Calculated properties

Formula  Symmetry  System  Theory  Calculated band gap [eV]
ordered Ge$_{0.75}$Si$_{0.25}$  P$\bar{6}$m2  -  HISS+SOC  0.92
PdTa$_2$  P4/nmm  under 2 GPa  HSE12s  0.00
Ru$_3$V$_2$Zn  P4/mmm  -2.4% strain along [001], no Poisson relaxation  hybrid DFT (HSE06)  0.00
Sr2BiSbO6  R-3  -  DD-RSH-CAM  4.26
MgCdZn5O7  R3m  -  hybrid DFT (HSE06)  2.03
AlAs$_2$In$_3$P$_2$  P3m1  -  hybrid DFT (HSE06)  1.29
Al$_2$Ga$_5$P$_3$Sb$_4$  R3m  (0001)-plane biaxial strain: -1.5%  HSE12s+SOC  0.00
BaCN$_2$  R$\bar{3}$m  (0001)-plane biaxial strain: -0.5%  GW (G₀W₀@r2SCAN)  4.69
AgBTi  Cmcm  +2.4% (100) biaxial strain, out-of-plane dimension fixed  DFT (PBEsol)  0.00
tetragonal C$_2$Sr  -  (110)-plane biaxial strain: +1.2%  DFT (PBEsol)  1.47
Al$_3$As$_2$InP$_2$  P3m1  -  hybrid DFT (HSE06)  2.26
Ba$_2$BeN$_2$  I4/mmm  -0.75% uniaxial deformation along [100]  DD-RSH-CAM+SOC  2.05